{"compound": "ZrTi3VN5", "space_group": "I4mm, no. 107", "method": "AM05", "density of states within about 0.2 eV of the Fermi level [states/eV per atom]": 0.527, "spin polarisation near the Fermi level [%]": 8.01, "largest spin moment on one atom [μB]": 0.351}
{"compound": "InBSb2", "space_group": "P3m1, no. 156", "system": "at 1.5 gigapascals", "method": "DFT (PBE)", "density of states within about 0.2 eV of the Fermi level [states/eV per atom]": 0.271, "mean Fermi velocity [10⁵ m/s]": 4.727}
{"compound": "NiAs-type chromium(II) telluride", "lab value": "ordered moment = 2.45 μB (NiAs type, for Cr)", "method": "DFT (LDA)", "density of states within about 0.2 eV of the Fermi level [states/eV per atom]": 0.573, "mean Fermi velocity [10⁵ m/s]": 3.530, "spin polarisation near the Fermi level [%]": 40.38, "largest spin moment on one atom [μB]": 3.345}
{"compound": "CaB3C3", "space_group": "R3m, no. 160", "system": "with the lattice vectors of CeB3C3", "method": "DFT (PBEsol)", "density of states within about 0.2 eV of the Fermi level [states/eV per atom]": 0.229}
{"compound": "Pd2HgFeO4", "space_group": "C2/m, no. 12", "method": "DFT (LDA)", "density of states within about 0.2 eV of the Fermi level [states/eV per atom]": 0.635, "spin polarisation near the Fermi level [%]": -45.57, "largest spin moment on one atom [μB]": 1.381}
{"compound": "SrCaVO4", "space_group": "I4mm", "method": "revPBE", "density of states within about 0.2 eV of the Fermi level [states/eV per atom]": 0.304, "spin polarisation near the Fermi level [%]": 83.61, "largest spin moment on one atom [μB]": 0.772}
{"compound": "TiNbAlC", "space_group": "P-3m1", "system": "-1.2% uniaxial strain along [1-100]", "method": "DFT (PBEsol)", "remark": "doubtful: the k-mesh, or the interpolation on it, may be too coarse", "density of states within about 0.2 eV of the Fermi level [states/eV per atom]": 0.296}
{"compound": "WRuN2", "space_group": "P63/mmc, no. 194", "method": "DFT (PBE)", "density of states within about 0.2 eV of the Fermi level [states/eV per atom]": 0.752}